First-principles data

Si2H6(ads) on freestanding ML-MoS2, coverage 0.72 × 10¹⁴ cm⁻², molecular state
functional: r2SCAN+rVV10
remark: not checked against measurements
binding energy to the surface (negative if bound): -0.27 eV

SiH2 adsorbed on TiN(111), with a full layer of NH in the places of the next N, coverage 1.08 per nm², intact
functional: rev-vdW-DF2
remark: not checked against measurements; an idealized termination
binding energy to the surface (negative if bound): -2.97 eV